First-principles data

Task: estimate the CCSD(T)//ωB97X-D3(BJ) result for the gas-phase ion-pair formation e⁻ + YH(NHMe)2 → Y(NHMe)2⁺ + H⁻ + e⁻ (remark: not checked against measurements).
Answer: thermochemical threshold energy at 0 K 7.65 eV